DFT results

Within r2SCAN+rVV10, a neutral Mn_Sr center in strontium calcium manganese oxide SrCaMnO4 [I4mm] (28-atom supercell) is found to have a net spin magnetisation per cell of 5 μB and a max. atomic spin moment ms of 4.238 μB.
Within DFT-r2SCAN, S substituting for Se (next to 3 Cd and 1 Mg) in MgCd6ZnSe8 [P-42m] (1 in 16) is found to have a cell length a of 6.035 angstrom, a unit cell dimension c of 12.06 angstrom, a mean dopant–neighbour distance over the 4 closest atoms of 2.540 angstrom and a volume change per atom of -0.817 %.
Within DFT-HSE06, the Ti-V-Cr compound Ti2V2Cr [Fmmm] is found to have an average volume per atom of 14.3 A^3/atom.
A (100) slab of scandium niobium silicide ScNbSi [P4/nmm] (3.8 Å thick film) was studied in DFT-r2SCAN, where its WF equals 3.33 eV.
Within PET-OMat-S (machine-learned potential), a Ga_Cd center (site 1 of 2) in ordered Mg0.5Cd0.25Zn0.25O [Pm] (sublattice concentration 1/4) is found to have a ΔE_sub of -1.32 eV.
Within DFT-r2SCAN, the hafnium tantalum gallium germanide Hf6Ta4Ga5Ge [C2] (middle pair) is found to have a minimum Ge–Ge separation of 4.122 angstrom.
Zr substituting for Hf in beta-HfMo2O8 [C2/c] (1 in 4) was studied in vdW-DF2 (remark: doubtful: it includes the strain energy of another functional's geometry), where its ΔE_sub equals 0.22 eV.
A (110) slab of Y-Pd-Cu compound Y3PdCu2 [P4/mmm] (4.9 Å thick film) was studied in mBEEF (remark: doubtful: it includes the strain energy of another functional's geometry), where its E_surf equals 1.00 J/m2.
Within DFT-PBEsol, VAl4O7 [Cmcm] is found to have a max. atomic spin moment ms of 2.275 μB.
Y2OS2(001) [P21/c] (13.4 Å thick film) was studied in DFT-PBEsol, where its E_vac − E_VBM equals 6.01 eV.
Within DFT-PBEsol, a (11-20) slab of Cr2AlC (chromium aluminium carbide) [R3m] (4.2 Å thick film) is found to have a DOS within ~0.2 eV of EF of 0.685 states/eV per atom, a spin polarization near EF of 11.98 % and a max. atomic spin moment ms of 1.330 μB.
A (101) slab of Pu-Pd-In compound Pu2Pd2In [P4/mbm] (5.2 Å thick film) was studied in DFT (LDA) (remark: not the ground state), where its WF equals 3.78 eV.
A neutral Va_Rh center in a sheet of bismuth rhodium bromide BiRhBr6 (32-atom supercell) was studied in DFT-r2SCAN, where its theoretical maximum bandgap in the neighbourhood of the Fermi energy equals 1.557 eV and its theoretical ε(lowest unoccupied) − ε(highest occupied) equals 0.147 eV.
An As_Ge center (site 2 of 3) in iridium germanide IrGe4 [P3121] (sublattice concentration 1/24) was studied in DFT-r2SCAN, where its cell length a equals 6.242 angstrom, its unit cell dimension c equals 7.796 angstrom, its mean dopant–neighbour distance over the 4 closest atoms equals 2.559 angstrom and its volume change per atom equals -0.024 %.
La4Ti2Zn2Bi3AsO4 [Fmm2] was studied in r2SCAN+D3(BJ) (remark: doubtful: it includes the strain energy of another functional's geometry), where its excess enthalpy over a mechanical mixture of P-4m2 La2TiZnAs2O2 and P-4m2 La2TiZnBi2O2 equals 8.428 meV per atom.
A neutral Ag-on-Ca antisite in CaYAgCu [F-43m] (32-atom cell) was studied in mBEEF, where its DOS within ~0.4 eV of EF equals 0.691 states/eV per atom.
Within DFT-r2SCAN, the Ti-Cu-Pt compound Ti3CuPt2 [P4/mmm] is found to have a bulk modulus K of 185 GPa.
Within DFT-r2SCAN, the Hf-Ta-Mo compound HfTa5Mo4 [P4/mmm] is found to have a cell length a of 3.238 angstrom, a unit cell dimension c of 16.52 angstrom, a volumetric mass density of 14.07 g/cm³, a mean nearest-neighbour distance of 2.788 angstrom and a closest atom–atom distance of 2.732 angstrom.
Within TASK, NaCP [Pmmn] is found to have a theoretical bandgap energy of 2.87 eV.
A (0001) slab of scandium tin oxide Sc6Sn2O [P-3m1] (15.3 Å thick film) was studied in DFT-PBEsol, where its WF equals 3.82 eV.
Within DFT-HSE06, the (001) surface of AlSiP3 [Pnma] (12.1 Å film) is found to have a theoretical minimum direct band gap of 1.292 eV.
Within DFT-r2SCAN, In substituting for Ir (site 3 of 3) in WIr2Co [Amm2] (1 in 16) is found to have a DOS within ~0.4 eV of EF of 0.508 states/eV per atom, a spin polarization near EF of 8.10 % and a max. atomic spin moment ms of 1.477 μB.
Within DFT-HSE06, Zr2TiGeO8(010) [Imm2] (9.9 Å thick film) is found to have a theoretical bandgap energy of 3.47 eV.
the Mg-Pd-Au-Zn compound Mg3PdAu5Zn3 [Imm2] was studied in DFT-HSE06, where its theoretical bandgap energy equals 0.00 eV.
A (010) slab of calcium aluminum silicide Ca2AlSi (thickness t ≈ 11 Å (ordered-cell indices), Sr substitution at the outermost Ca sites) was studied in DFT-PBEsol, where its mean nearest-neighbour distance equals 2.801 angstrom, its distance between the outermost atomic planes equals 9.367 angstrom and its substituent–host nearest-neighbor distance in the film equals 3.050 angstrom.
Within DFT-HSE06, a Pt_Ag center (next to 4 Ag and 8 Au) in Au-Ag compound Au2Ag3 [I4/mmm] (sublattice concentration 1/15) is found to have a DOS within ~0.4 eV of EF of 0.223 states/eV per atom.
Within PET-OMAD-S (machine-learned potential), the lanthanum gallium nitride LaGaN2 [P3121] is found to have an average volume per atom of 15.0 A^3/atom.
A neutral As vacancy (site 3 of 4) in InAl5P2As4 [P1] (24-atom cell, from the pure elements) was studied in PET-OMat-S+D3(BJ) (machine-learned potential), where its E_form equals 3.36 eV.
Within AM05, a W_Nb center in Nb-Co-Ni compound NbCo4Ni [F-43m] (sublattice concentration 1/4) is found to have a DOS within ~0.4 eV of EF of 1.508 states/eV per atom, a spin polarization near EF of -53.52 %, a net spin magnetisation per cell of 16.18 μB and a max. atomic spin moment ms of 1.062 μB.
A neutral Va_Pd center (site 3 of 5) in La-Y-Pd compound LaY3Pd12 [P4/mmm] (32-atom supercell) was studied in DFT-r2SCAN, where its average outward relaxation of the first-neighbor shell around the defect equals -0.010 angstrom and its maximum atomic displacement in the host lattice equals 0.039 angstrom.
the Sc-Ir-Zn compound Sc2Ir3Zn [P-3m1] was studied in EV93, where its theoretical bandgap energy equals 0.00 eV.
Within DFT-HSE06, the radium hafnium sulfide RaHfS3 [Pm] is found to have a theoretical maximum bandgap in the neighbourhood of the Fermi energy of 1.467 eV and a theoretical ε(lowest unoccupied) − ε(highest occupied) of 1.467 eV.